Simulation summary

[PBEsol] Cs2UO2Cl4 (cesium uranyl chloride) (C2/m): calculated band gap = 2.36 eV
[r²SCAN] CoNi5S8 (F-43m): density of states within about 0.4 eV of the Fermi level = 0.544 states/eV per atom
[optB86b-vdW] Sn2MnTe4 (C2/m), 120° spin-spiral state: density of states within about 0.4 eV of the Fermi level = 0.453 states/eV per atom, largest spin moment on one atom = 3.560 μB, energy relative to the parallel start = -8.550 meV per Mn atom
[mBEEF] CoAg (R-3m), ferromagnetic: net magnetic moment = 0.92 μB/atom